Simulation summary

monoclinic ordered MoTe$_{0.5}$S$_{1.5}$ in Cm, no. 8, sheet, layer number N = 1 | PBE+D3(BJ) | E$_f$: -0.71 eV per atom
Zr3TiO8 in I-42m, neutral O vacancy (4-fold site), 24-atom cell | GGA-PBEsol | largest atomic shift in the host crystal: 0.234 Å
CsRb in P4/mmm, neutral Cs-on-Rb antisite, 32-atom cell | GGA-PBE | mean outward NN displacement Δr around the defect: 0.037 Å | largest atomic shift in the host crystal: 0.068 Å
monoclinic Ge1 Ni1 Pt1 Si1 in P2$_1$, no. 4, (100) surface plane, 9.7 Å thick film | r²SCAN | density of states within about 0.2 eV of the Fermi energy: 0.447 states/eV per atom
rhombohedral B$_2$O$_3$ (boron oxide) in R$\bar{3}$c, no. 167, sheet, layer number N = 1 | rev-vdW-DF2 | E$_f$: -2.43 eV per atom
phase III potassium nitrate, (11$\bar{2}$0) surface plane, 5.5 Å thick film | PBE0@PBE | calculated band-gap energy: 6.34 eV
orthorhombic As1 Ga3 In1 P3 in Amm2, no. 38 | GGA-PBE | mass density: 4.453 g/cm3 | average nearest-neighbor distance: 2.437 Å | lattice parameter along the a axis: 4.007 Å | lattice constant b: 8.049 Å | unit-cell parameter c: 11.37 Å | mean In–neighbor distance (4 nearest neighbors): 2.548 Å
triclinic S1 Se5 Zn6 in P1, no. 1, Va$_{\mathrm{Zn}}^{0}$ defect (site 4 of 6), 24-atom supercell | GGA-PBEsol | mean outward NN displacement Δr around the defect: -0.134 Å | largest atomic shift in the host crystal: 0.140 Å
tetragonal In2 Ni1 in I4/mcm, no. 140, Co$_{\mathrm{Ni}}$ defect, substitution level 1/8 | TPSS (remark: doubtful: it includes the strain energy of another functional's geometry) | ΔE$_{sub}$: 0.49 eV
tetragonal Hf1 O6 Sr2 Ti1 in P4/mbm, no. 127 | GGA-PBEsol | highest Γ-point phonon frequency of the simulation cell: 837.2 cm⁻¹
CsCl-type LiAg in Pm$\bar{3}$m, no. 221, (110) surface plane, 11.1 Å thick film | r2SCAN+D3(BJ) | density of states within about 0.2 eV of the Fermi energy: 0.287 states/eV per atom
trigonal Ga2 N1 P1 in P3m1, no. 156, (11$\bar{2}$0) surface plane, 3.5 Å thick film | PET-MAD-S 1.6 (machine-learned potential) | specific surface energy: 0.36 J/m²